At the PBEsol level, GaIn3As4 in P2/m (at 1.5 GPa) shows a volume per atom of 21.4 Å3/atom.
According to HISS, monoclinic AlAsGa3N3 in Cm, #8 has a volume per atom of 13.4 Å3/atom.
According to PET-OMat-S (machine-learned potential), tetragonal CuSiZn4 in P4/mmm, #123 has a volume per atom of 16.5 Å3/atom.
At the HSEsol level, tetragonal Co4GaIn5Mn2 in I4/mmm, #139 (remark: doubtful) shows a volume per atom of 16.3 Å3/atom.
At the MACE-MPA-0 (machine-learned potential) level, tetragonal CTiY in P4/nmm, #129 shows a volume per atom of 17.4 Å3/atom.
At the PET-MAD-S 1.6 (machine-learned potential) level, trigonal CaSSe3Zn3 in P3m1, #156 shows a volume per atom of 24.6 Å3/atom.
According to PBEsol, Mg2Cd3S4Se in Imm2 (-0.75% biaxial strain in the (001) plane) has a volume per atom of 24.4 Å3/atom.
At the r2SCAN+D3(BJ) level, rhombohedral Cd2InO8Sc3 in R-3m, #166 ((0001) biaxial strain, ε = -3.6%) shows a volume per atom of 12.6 Å3/atom.
At the HISS level, tetragonal Fe4HfSi3 in P4/mmm, #123 shows a volume per atom of 11.0 Å3/atom.
According to SevenNet-l3i5 (machine-learned potential), orthorhombic Al2GaPt in Cmcm, #63 has a volume per atom of 16.7 Å3/atom.
At the PBEsol level, rhombohedral BaRaSe2 in R-3m, #166 shows a volume per atom of 36.7 Å3/atom.
According to PBEsol, orthorhombic AlAs4Ga2In in Amm2, #38 (-1% uniaxial deformation along [100]) has a volume per atom of 23.9 Å3/atom.
At the PBEsol level, monoclinic HfN2TaTi2 in Pm, #6 shows a volume per atom of 13.0 Å3/atom.
According to vdW-DF2, tetragonal AgGa2LiS4 in I-42m, #121 has a volume per atom of 22.5 Å3/atom.
According to LDA, Cs2AuAs in Cmcm (+0.75% biaxial strain in the (001) plane) (remark: doubtful: it relaxed to a cell whose proportions differ from the given one's by over 8%) has a volume per atom of 32.2 Å3/atom.
According to PET-OMat-S (machine-learned potential), hexagonal Te4W3 in P6_3/m, #176 (-1.5% uniaxial deformation along [1-100]) has a volume per atom of 24.8 Å3/atom.
At the PET-OMat-S (machine-learned potential) level, trigonal CaCl6CsSb in P312, #149 shows a volume per atom of 37.9 Å3/atom.
According to PBEsol, monoclinic CGeSi2 in Cm, #8 has a volume per atom of 14.8 Å3/atom.
At the r2SCAN+D3(BJ)-ATM level, monoclinic Au2BiCa4P in P2/m, #10 shows a volume per atom of 24.4 Å3/atom.
According to SevenNet-0 (machine-learned potential), orthorhombic GaLiSSe in I2_12_12_1, #24 has a volume per atom of 22.3 Å3/atom.
According to r2SCAN, SrCo2Sn2 in I4/mmm has a volume per atom of 20.9 Å3/atom.
According to PBEsol, rhombohedral Bi2Ca3 in R-3, #148 has a volume per atom of 33.4 Å3/atom.
At the PET-OMat-S (machine-learned potential) level, NbNi2Zn3 in P4/mmm shows a volume per atom of 13.4 Å3/atom.
According to r2SCAN, orthorhombic Ni3PtTa6 in Amm2, #38 has a volume per atom of 15.6 Å3/atom.